DFT results

| crystal | symmetry | system | method | remark | result |
|---|---|---|---|---|---|
| Ca2H3Br | P-3m1, No. 164 | (11-20) face, 11.6 Å thick | r2SCAN | - | VBM depth below vacuum 3.6 eV |
| Rh2LaP2 | P4/nmm, No. 129 | - | PBEsol+DMFT | - | largest local d moment surviving at long times in the paramagnet 0.119 μB; largest equal-time local magnetic moment of any d shell 1.224 μB; QP mass enhancement 1.083 |
| Ni2Co5Mn3 | P4mm, No. 99 | - | PBEsol | not the ground state | unit-cell parameter a 2.425 angstrom; c-axis lattice parameter 17.52 angstrom |
| Sb6SeS5 | P1, No. 1 | - | rev-vdW-DF2 | - | mean S–neighbor distance (2 nearest neighbors) 2.579 angstrom |
| Ga4InCuSe8 | P-42m, No. 111 | - | OFR2 | - | calculated maximum gap around the Fermi energy 0.471 eV; calculated energy of the lowest unoccupied state relative to the highest occupied state 0.471 eV |
| Cr2Ta | I41/amd, No. 141 | - | BEEF-vdW | - | DOS near EF (about ±0.4 eV) 1.071 states/eV per atom |
| MnY2S4 | Cmc21, No. 36 | oxygen atom occupying a sulfur lattice site (site 4 of 4), 1 of 16 replaced | r2SCAN | not the ground state | unit-cell parameter a 3.757 angstrom; b-axis lattice constant 12.38 angstrom; c-axis lattice parameter 12.73 angstrom; per-atom volume change ΔV/V0 -2.049 % |
| AlAu | Pnma, No. 62 | gallium atom occupying a gold lattice site, Ga doping level: 25% | r2SCAN+SOC | doubtful: the cells may differ in a second way, such as a distortion that only some of them made, so their differences needn't come from the stated change | DOS near EF (about ±0.4 eV) 0.252 states/eV per atom |
| Al7InPAs7 | Cm, No. 8 | neutral missing arsenic atom (site 4 of 5), 32-atom host supercell, chemical potentials taken from the elemental phases | r2SCAN | - | formation energy 4.4 eV |
| Pt5Rh2Mo2 | C2/m, No. 12 | (100) face, 8.2 Å thick | HSE06 | - | vacuum work function 4.9 eV |
| Zn3Cu2Ta | P4/mmm, No. 123 | neutral zinc-on-tantalum antisite, periodic cell with 24 atoms | GAM | - | DOS near EF (about ±0.4 eV) 0.380 states/eV per atom |
| ScY2N3 | Immm, No. 71 | - | r2SCAN+SOC | - | formation energy -2.0 eV per atom |